DFT results

Rb$_{2}$BaC$_{2}$O$_{6}$ (space group R-3m) / PBE0 / theoretical energy band gap: 6.07 eV
Rb$_{2}$HfO$_{3}$ (rubidium hafnium oxide) (space group Cmc2$_{1}$) / r²SCAN+rVV10 / average volume per atom: 22.6 A^3/atom
Fe$_{3}$CuO$_{5}$F (space group Pc) / DFT (r2SCAN) / magnetic moment: 0.00 Bohr magnetons per atom
V$_{2}$LiO$_{5}$F (space group Cm) / r²SCAN+U / Li capacity of the first oxidation step: 64 mAh/g / Li capacity of the first reduction step: 129 mAh/g
TlPdCrF$_{6}$ (thallium palladium chromium fluoride) (space group Pmmm) / r²SCAN+U / theoretical E$_{g}$^dir: 1.53 eV
Sr-Ir-Ga compound SrIrGa (space group Imma), without spin polarization / DFT (r2SCAN) / density: 9.79 g/cm³ / cohesive energy per atom: 4.36 eV atom⁻¹ / DOS at the Fermi level: 0.50 per eV per atom
KNaO (potassium sodium oxide) (space group P4/nmm) / the RPA on the volume (on PBEsol's orbitals) / volume in the random-phase approximation: 16.50 A^3/atom
YHCl$_{2}$ (space group P6$_{3}$/mmc) / rev-vdW-DF2 / ΔE$_{f}$: -1.96 eV atom⁻¹
AcHCl$_{2}$ (space group P6$_{3}$/mmc) / hybrid DFT (HSE06) / ΔE$_{f}$: -2.03 eV atom⁻¹
Mg3Au (space group I4/mmm) / DFT (PBEsol) / magnetic moment: 0.00 Bohr magnetons per atom
SrZrTiO5 (space group Pmn21) / DFT (r2SCAN) / ΔE$_{f}$: -3.45 eV atom⁻¹
CmPS (space group Pnma) / r²SCAN+rVV10 / maximum atomic magnetic moment μ$_{max}$: 6.68 μB / magnetic polarization J: 0.00 T / abs((N_↑ − N_↓)/(N_↑ + N_↓)) at E$_{F}$: 0.0 % / energy change from FM to the most stable non-FM ordering: -16 meV per magnetic atom
ScNiAs (space group Pnma) / DFT (r2SCAN) / bulk elastic modulus: 138 GPa
antifluorite rubidium telluride / an optimally tuned hybrid (PBE-based, with a spin-orbit correction) / theoretical direct–fundamental bandgap difference (optimally tuned hybrid functional): 0.21 eV
NaMn2CuP2 (space group I4mm) / DFT (r2SCAN) / maximum atomic magnetic moment μ$_{max}$: 3.72 μB / magnetic polarization J: 0.00 T / energy change from FM to the most stable non-FM ordering: -513 meV per magnetic atom
CaLu$_{2}$O$_{4}$ (calcium lutetium oxide) (space group Cmcm) / DFT (PBE) / magnetic moment: 0.00 Bohr magnetons per atom
TiGdNaGeO$_{6}$ (space group Pc) / r²SCAN+U / ΔE$_{f}$: -2.87 eV atom⁻¹
Cs$_{2}$Sn$_{2}$Te$_{3}$ (cesium tin telluride) (space group I2$_{1}$3) / hybrid DFT (HSE06) / theoretical energy band gap: 1.24 eV
Na$_{2}$NiS$_{2}$ (sodium nickel sulfide) (space group Ibam) / DFT (r2SCAN) / average volume per atom: 19.8 A^3/atom
CmWO$_{3}$N (space group P1) / r²SCAN+rVV10 / density: 10.35 g/cm³ / signed distance to the hull of all other phases (positive above): 21 meV per atom / cohesive energy per atom: 6.80 eV atom⁻¹
IrSeI (space group P3m1) / r²SCAN+rVV10 / average volume per atom: 24.4 A^3/atom
V$_{2}$OCl$_{2}$ (space group P-6m2) / r²SCAN+rVV10 / magnetic moment: 0.00 Bohr magnetons per atom
LuCoSi$_{2}$ (lutetium cobalt silicide) (space group P6$_{3}$/mmc) / DFT (r2SCAN) / magnetic moment: 0.00 Bohr magnetons per atom
ZnSn$_{2}$F$_{6}$ (zinc tin fluoride) (space group R3) / HSE06+D3 / ΔE$_{f}$: -2.27 eV atom⁻¹